Simulation summary

At the LAK on r2SCAN geometries level, an H atom (neighbours Ga at 1.68 Å (which has 4 O), In at 2.07 Å (5 O); nearest O at 2.48 and 2.50 Å) at an O vacancy holding two H (charge +2; as one H on metal and a hydroxyl; the missing O was bonded to 2 In, 1 Ga and 1 Zn; nearest metals Ga at 2.0 Å, In at 2.2 Å, Zn at 2.5 Å, In at 2.5 Å and Zn at 3.2 Å) in InGaZnO4 in the amorphous phase (remark: such values missed their lab check, which had only other elements; a learned potential made the glass) shows a ²H quadrupolar coupling constant (C_Q) of 0.048 MHz and a η_Q of 0.62.